Simulation summary

BiIMnSe2 in C2/m | DFT (LDA) | maximum local spin moment 4.619 μB
CdCrSTe(11-20) surface in P3m1, 7.6 Å film | DFT (PBEsol) | conduction band minimum below the vacuum level 4.4 eV
GaAlAs2 in Pmn21, (100) surface, 4.1 Å film | DFT (LDA) | conduction band minimum below the vacuum level 3.8 eV
Ge11Si3 in Cm, In_{Si} defect (site 2 of 3), 1 in 9 | DFT (PBEsol) (remark: doubtful: it includes the strain energy of another functional's geometry) | ΔE_sub 0.5 eV
Hf2SSe2Te in P3m1, Se_{S}^{0} defect, 24-atom cell, from the pure elements | r2SCAN+D3(BJ) | formation energy 0.4 eV
ordered Hf0.8Zr0.2S2 in C2/m | PBE+D3(BJ) | a-axis length 22.00 Å | b-axis lattice constant 3.613 Å | unit-cell parameter c 8.498 Å | mass per unit volume 5.754 g/cm^3 | average distance from each atom to its closest neighbor 2.541 Å | β (conventional cell) 105.9 degrees
CGeSi2(1 1 0) surface in I-42d, 5.3 Å film | LAK | computed band gap E_g 0.0 eV
Al4GeO8 in C2/m | DFT (PBEsol) | computed direct band gap 3.928 eV
C2TaV(1 1 0) surface in P4/mmm, 8.6 Å film | WC (remark: doubtful: it includes the strain energy of another functional's geometry) | surface energy per unit area 1.7 J m⁻²
Al7As4BSb4 in Pm | DFT (r2SCAN) | ΔE_f -0.2 eV atom⁻¹
3C-CSi(1 1 0) surface in F-43m, 4.6 Å film, hydrogen-capped | PET-OMat-S+D3(BJ) (machine-learned potential) | excess energy per unit surface area vs. the bulk and free H2 molecules 0.084 J m⁻²
Al4As2InP3 in Cm | PBE+D3(BJ) (remark: doubtful: it includes the strain energy of another functional's geometry) | ΔE_f -0.4 eV atom⁻¹
CrSi4W(1 0 0) surface in Cmmm, 8.9 Å film | SevenNet-0 (machine-learned potential) | surface energy per unit area 1.3 J m⁻²
YNbO4 in P21 | DFT (PBE) | effective mass of electrons 1.48 m_0
Al3As5Ga3Sb in P3m1, Si_{As} defect (site 3 of 5), 1 in 15 | DFT (PBEsol) (remark: doubtful: it includes the strain energy of another functional's geometry) | ΔE_sub 1.2 eV
W2MoS4Se2 in Cm, sheet, 2 layers | r2SCAN+D3(BJ) (remark: doubtful) | ionisation energy 5.4 eV